Calculated properties

Within DFT (PBEsol), Pb on the Sb site in LaYSbTe (space group R3m) (1 in 7) is found to have a N(E) within ~0.4 eV of EF of 0.417 states/eV per atom.
Within DFT (PBEsol), In8N4P2SbAs (space group Cm) is found to have an average distance between As and its 4 nearest neighbours of 2.608 Å and an average distance between Sb and its 4 nearest neighbours of 2.751 Å.
Within DFT (PBEsol), cubic spinel Zn2GeO4 (space group Fd-3m) is found to have an enthalpy of formation of -1.59 eV per atom.
Zn on the Sn site in U2Ru2Sn (space group P4/mbm) (1 in 6) was studied in DFT (PBEsol), where its N(E) within ~0.4 eV of EF equals 1.900 states/eV per atom.
A neutral H interstitial defect in AuCu7Sn8 (space group P2/m) (32-atom cell) was studied in r2SCAN+SOC, where its N(E) within ~0.4 eV of EF equals 0.311 states/eV per atom.
A neutral Ir monovacancy in IrAsTe (space group Pmn21) (24-atom cell) was studied in optB88-vdW, where its computed E_gap (HOMO-LUMO) equals 0.000 eV.
Within DFT-LDA, WAs2 (010) (space group C2/m) (9.9 Å film) is found to have a WF of 4.83 eV.
A film with its surfaces parallel to the (001) planes of NiAu2 (about 13 Å thick, with Pd for the outermost Au) was studied in DFT (PBEsol), where its avg. NN distance rNN equals 2.533 Å, its thickness excluding van der Waals radii equals 11.59 Å and its nearest-neighbor distance between a substituted site and the rest of the film equals 2.496 Å.
Within r2SCAN+rVV10, Ca3RhSn3 (space group C2/m) is found to have a N(E) within ~0.4 eV of EF of 0.417 states/eV per atom.
Within DFT (PBEsol), a neutral Ba vacancy (next to 8 Au and 4 Si) in Ba2Au3Si (space group Pmm2) (24-atom cell, from the pure elements) is found to have a formation energy of 3.34 eV.
Zn on the Fe site in FeMnAl2 (space group P4/mmm) (1 in 8) was studied in r2SCAN meta-GGA (remark: doubtful), where its energy of substitution equals 0.14 eV.
MgAsP (space group Pna21) was studied in DFT (PBEsol), where its bulk modulus B0 equals 50 GPa.
Bi on the Sb site in Y8Sb3PTe4 (space group R-3m) (1 in 6) was studied in DFT (PBEsol), where its N(E) within ~0.4 eV of EF equals 0.391 states/eV per atom.
O on the F site (site 2 of 4) in BaBr2F8 (space group I-4) (1 in 32) was studied in r2SCAN50, where its computed E_gap (HOMO-LUMO) equals 6.583 eV, its net μ_spin per cell equals 1 Bohr magnetons and its maximum spin magnetic moment on a single atom equals 0.627 Bohr magnetons.
Sc substituting for Nb in Heusler NbCo2Al (space group Fm-3m) (1 in 8) was studied in r2SCAN+rVV10, where its N(E) within ~0.4 eV of EF equals 0.315 states/eV per atom, its spin polarization ratio near the Fermi energy equals 83.50 %, its net μ_spin per cell equals 14 Bohr magnetons and its maximum spin magnetic moment on a single atom equals 1.138 Bohr magnetons.
Neutral Si on the Ge site (next to 1 Si and 3 Sn) in SnGe4Si9 (space group R3m) (42-atom cell, from the pure elements) was studied in DFT (PBEsol), where its formation energy equals 0.03 eV.